Computed values

r²SCAN gives cubic barium manganese rhenium oxide (Ba2MnReO6) in Fm-3m, No. 225 a theoretical band gap of 0.00 eV.

HSE predicts that Cu2MgSiSe2S2 in C2 has a formation energy of -0.77 eV/atom.

a fit to the RPA's screening (on r2SCAN's bands) gives tetragonal beryllium tin antimonide (BeSnSb2) in I-42d, No. 122 an inverse range of the screening of 1.16 Å⁻¹.

r2SCAN+U predicts that orthorhombic bismuth manganese gallium oxide (BiMnGaO5) in Pbam, No. 55 has a shear modulus of 81 GPa and a Young's modulus of 210 GPa.